First-principles data

a-InGaZnO4 model prepared by cooling at 3 K/ps, Ga atom (bonded to 4 O; 1.83 Å from the defect) at an O vacancy holding one H (charge +1; as H on metal; the missing O was bonded to 2 Ga and 1 Zn; nearest metals Ga at 1.8 Å, Ga at 2.0 Å, Zn at 2.7 Å, Zn at 2.9 Å and Zn at 3.2 Å) | r²SCAN (remark: not checked against measurements; a learned potential made the glass; without the cell's charged background, about 0.2 eV higher per unit of positive charge; with the core hole its sign may differ) | Ga 1s binding energy shift without final-state effects, relative to the Ga average in the defect-free film: 0.34 eV | initial-state chemical shift of the Ga 1s XPS binding energy from the same atom's defect-free value: 0.41 eV